DFT results

Within GGA-PBE, a sheet of SnSe (remark: doubtful: the cell's symmetry or starting geometry may have kept it from a lower structure; without LO-TO splitting) is found to have a maximum zone-center phonon frequency (no LO-TO splitting) of 192 cm⁻¹.

Within SevenNet-0 (machine-learned potential), orthorhombic scandium aluminate (Imma, orthorhombic) (remark: without LO-TO splitting) is found to have a maximum zone-center phonon frequency (no LO-TO splitting) of 752 cm⁻¹.

Within rVV10, trigonal PbZnSe2 (P3m1, trigonal) (remark: without LO-TO splitting) is found to have a maximum zone-center phonon frequency (no LO-TO splitting) of 189 cm⁻¹.

B32 LiIn (on the lattice of LiCd) was studied in PET-OMAD-S (machine-learned potential) (remark: without LO-TO splitting), where its maximum zone-center phonon frequency (no LO-TO splitting) equals 313 cm⁻¹.

Within GGA-PBE, Pb2TeS (R-3m) (+3% biaxial strain in the (0001) plane) (remark: without LO-TO splitting) is found to have a maximum zone-center phonon frequency (no LO-TO splitting) of 151 cm⁻¹.

In2AlAsSb2 (Imm2) (-1.5% biaxial strain in the (001) plane) was studied in GGA-PBE (remark: without LO-TO splitting), where its maximum zone-center phonon frequency (no LO-TO splitting) equals 312 cm⁻¹.

trigonal InAl2P2As (P3m1, trigonal) was studied in r2SCAN+D3(BJ)-ATM (remark: without LO-TO splitting), where its maximum zone-center phonon frequency (no LO-TO splitting) equals 441 cm⁻¹.

Within MACE-MPA-0 (machine-learned potential), an ultrathin sheet of vanadium diselenide (on the lattice of NbSe2) (remark: without LO-TO splitting) is found to have a maximum zone-center phonon frequency (no LO-TO splitting) of 284 cm⁻¹.

Within MACE-MPA-0 (machine-learned potential), monoclinic YAlSi2O7 (C2/m, monoclinic) (remark: without LO-TO splitting) is found to have a maximum zone-center phonon frequency (no LO-TO splitting) of 985 cm⁻¹.

CuCd (Pm-3m) (+1.5% biaxial strain in the (001) plane, other dimensions held) was studied in GGA-PBEsol (remark: without LO-TO splitting), where its maximum zone-center phonon frequency (no LO-TO splitting) equals 157 cm⁻¹.

trigonal Mg2ZnO3 (P-3m1, trigonal) (-2% biaxial strain in the (0001) plane) was studied in rigid-ion Morse (force field) (remark: without LO-TO splitting), where its maximum zone-center phonon frequency (no LO-TO splitting) equals 737 cm⁻¹.

AgAlSSe (R3m) was studied in GGA-PBE (remark: without LO-TO splitting), where its maximum zone-center phonon frequency (no LO-TO splitting) equals 508 cm⁻¹.